Calculated properties

compound	functional	remark	dissociation energy at 0 K [eV]
TeBr⁻ → Br⁻ + Te (gas phase)	ωB97M-V//ωB97X-D3(BJ)	not checked against measurements	1.24
gas-phase dissociation SiCl3(OPh)⁻ → SiCl2(OPh) + Cl⁻	ωB97M-V//ωB97X-D3(BJ)	not checked against measurements	1.80
fragmentation pathway [SnFBr₂]⁺ → SnFBr + [Br]⁺ (gas phase)	ωB97M-V//ωB97X-D3(BJ)	not checked against measurements	4.23
gas-phase dissociation GaMe3(NHMe2)⁺ → GaMe2(NHMe2) + CH3⁺	ωB97M-V//ωB97X-D3(BJ)	not checked against measurements	5.43
the gas-phase dissociation MgCl(OH)⁻ → Mg(OH)⁻ + Cl	ωB97M-V//ωB97X-D3(BJ)	not checked against measurements	4.25
anion dissociation (GaFBr₂⁻ → GaBr₂ + F⁻, gas phase)	ωB97M-V//ωB97X-D3(BJ)	not checked against measurements	3.71
gas-phase reaction WF₅⁻ → WF₄⁻ + F	ωB97M-V//ωB97X-D3(BJ)	not checked against measurements	4.90
the gas-phase dissociation AlH⁺ → Al⁺ + H	ωB97M-V//ωB97X-D3(BJ)	not checked against measurements	0.57